Calculated properties

Crystal	Symmetry	Case	Theory	Remark	Result
TiB2	P6/mmm	vacancy-mediated migration of cobalt, at a Ti lattice site with a paired Ti vacancy, rich limits bounded by the pure elements or by spontaneously forming vacancies, no competing compounds included	RPBE on r2SCAN geometries	the same calculation in r2SCAN missed its lab check; may not be converged with the cell's size; diffusion in real samples may be far faster	Ti-rich activation energy for diffusion via equilibrium vacancies 9.56 eV; B-rich activation energy for diffusion via equilibrium vacancies 6.46 eV
AlNi	Pm-3m	vacancy-mediated migration of zinc, at an Al lattice site with a paired Al vacancy, rich limits bounded by the pure elements or by spontaneously forming vacancies, no competing compounds included	PBEsol on r2SCAN geometries	the same calculation in r2SCAN missed its lab check; an upper bound; diffusion in real samples may be far faster	Ni-rich activation energy for diffusion via equilibrium vacancies 2.87 eV; Al-rich activation energy for diffusion via equilibrium vacancies 3.99 eV
Rh	Fm-3m	vacancy-mediated migration of nickel, substitutional on the Rh site, paired with V_Rh	PBEsol on r2SCAN geometries	the same calculation in r2SCAN missed its lab check on differences between solutes	intrinsic diffusion activation energy (equilibrium vacancies) 3.92 eV; activation energy for diffusion with a frozen-in vacancy concentration 1.75 eV
TaSi2	P6222	vacancy-mediated migration of copper, at a Ta lattice site with a paired Ta vacancy, rich limits bounded by the pure elements or by spontaneously forming vacancies, no competing compounds included	r2SCAN	this method missed its lab check; an upper bound; diffusion in real samples may be far faster	Ta-rich activation energy for diffusion via equilibrium vacancies 8.69 eV; Si-rich activation energy for diffusion via equilibrium vacancies 7.31 eV
TaC	Fm-3m	Zn migration by the vacancy mechanism, on C's site, paired with a vacancy of C, rich limits set by the pure elements or spontaneous vacancies, ignoring other compounds	optB86b-vdW on r2SCAN geometries	the same calculation in r2SCAN missed its lab check; diffusion in real samples may be far faster	Ta-rich activation energy for diffusion via equilibrium vacancies 3.07 eV; C-rich activation energy for diffusion via equilibrium vacancies 3.66 eV
MoSi2	I4/mmm	vacancy-mediated migration of gold, at a Si lattice site with a paired Si vacancy, rich limits bounded by the pure elements or by spontaneously forming vacancies, no competing compounds included	RPBE on r2SCAN geometries	the same calculation in r2SCAN missed its lab check; may not be converged with the cell's size; diffusion in real samples may be far faster	Mo-rich activation energy for diffusion via equilibrium vacancies 2.28 eV; Si-rich activation energy for diffusion via equilibrium vacancies 2.97 eV
AlRu	Pm-3m	vacancy-mediated migration of manganese, at a Ru lattice site with a paired Ru vacancy, rich limits bounded by the pure elements or by spontaneously forming vacancies, no competing compounds included	r2SCAN	this method missed its lab check; an upper bound; diffusion in real samples may be far faster	Ru-rich activation energy for diffusion via equilibrium vacancies 3.93 eV; Al-rich activation energy for diffusion via equilibrium vacancies 2.51 eV
ZrN	Fm-3m	vacancy-mediated migration of tungsten, at a Zr lattice site with a paired Zr vacancy, rich limits bounded by the pure elements or by spontaneously forming vacancies, no competing compounds included	RPBE on r2SCAN geometries	the same calculation in r2SCAN missed its lab check; diffusion in real samples may be far faster	Zr-rich activation energy for diffusion via equilibrium vacancies 5.41 eV; N-rich activation energy for diffusion via equilibrium vacancies 3.44 eV
TiSi2	Fddd	vacancy-mediated migration of nickel, Si sublattice, paired with V_Si, lattice parameters a < b < c, rich limits at the elemental references or the onset of spontaneous vacancy formation, other compounds not considered	optB86b-vdW on r2SCAN geometries	the same calculation in r2SCAN missed its lab check; diffusion in real samples may be far faster	Ti-rich activation energy for diffusion via equilibrium vacancies 2.08 eV; Si-rich activation energy for diffusion via equilibrium vacancies 2.90 eV
Zr	P63/mmc	Ag migration by the vacancy mechanism, on Zr's site, paired with a vacancy of Zr	r2SCAN	this method missed its lab check on differences between solutes	intrinsic diffusion activation energy (equilibrium vacancies) 3.05 eV; activation energy for diffusion with a frozen-in vacancy concentration 0.76 eV
TiC	Fm-3m	vacancy-mediated migration of silver, at a Ti lattice site with a paired Ti vacancy, rich limits bounded by the pure elements or by spontaneously forming vacancies, no competing compounds included	optB86b-vdW on r2SCAN geometries	the same calculation in r2SCAN missed its lab check; a lower path may be missing; diffusion in real samples may be far faster	Ti-rich activation energy for diffusion via equilibrium vacancies 8.87 eV; C-rich activation energy for diffusion via equilibrium vacancies 8.01 eV
W	Im-3m	vacancy-mediated migration of molybdenum, substitutional on the W site, paired with V_W	optB86b-vdW on r2SCAN geometries	the same calculation in r2SCAN missed its lab check on differences between solutes	intrinsic diffusion activation energy (equilibrium vacancies) 4.96 eV; activation energy for diffusion with a frozen-in vacancy concentration 1.69 eV
Al2Cu	I4/mcm	vacancy-mediated migration of palladium, at an Al lattice site with a paired Al vacancy, rich limits bounded by the pure elements or by spontaneously forming vacancies, no competing compounds included	PBEsol on r2SCAN geometries	the same calculation in r2SCAN missed its lab check; diffusion in real samples may be far faster	Cu-rich activation energy for diffusion via equilibrium vacancies 1.96 eV; Al-rich activation energy for diffusion via equilibrium vacancies 2.22 eV
W2C	P-31m	vacancy-mediated migration of ruthenium, at a W lattice site with a paired W vacancy, rich limits bounded by the pure elements or by spontaneously forming vacancies, no competing compounds included	PBEsol on r2SCAN geometries	the same calculation in r2SCAN missed its lab check; diffusion in real samples may be far faster	W-rich activation energy for diffusion via equilibrium vacancies 4.47 eV; C-rich activation energy for diffusion via equilibrium vacancies 4.36 eV
HfC	Fm-3m	Cu migration by the vacancy mechanism, on C's site, paired with a vacancy of C, rich limits set by the pure elements or spontaneous vacancies, ignoring other compounds	RPBE on r2SCAN geometries	the same calculation in r2SCAN missed its lab check; diffusion in real samples may be far faster	Hf-rich activation energy for diffusion via equilibrium vacancies 3.08 eV; C-rich activation energy for diffusion via equilibrium vacancies 4.20 eV
AlTiN2	I41/amd	vacancy-mediated migration of nickel, ordered-alloy cell, substitutional defect at N as a complex with a N monovacancy	optB86b-vdW on r2SCAN geometries	the same calculation in r2SCAN missed its lab check; diffusion in real samples may be far faster	diffusion activation energy at the equilibrium vacancy concentration, N2 reference 6.56 eV
Ta	Im-3m	vacancy-mediated migration of silicon, substitutional on the Ta site, paired with V_Ta	RPBE on r2SCAN geometries	the same calculation in r2SCAN missed its lab check on differences between solutes	intrinsic diffusion activation energy (equilibrium vacancies) 3.26 eV; activation energy for diffusion with a frozen-in vacancy concentration 0.31 eV
Ti5Si3	P63/mcm	vacancy-mediated migration of lithium, at a Ti lattice site with a paired Ti vacancy, rich limits bounded by the pure elements or by spontaneously forming vacancies, no competing compounds included	optB86b-vdW on r2SCAN geometries	the same calculation in r2SCAN missed its lab check; diffusion in real samples may be far faster	Ti-rich activation energy for diffusion via equilibrium vacancies 5.17 eV; Si-rich activation energy for diffusion via equilibrium vacancies 3.93 eV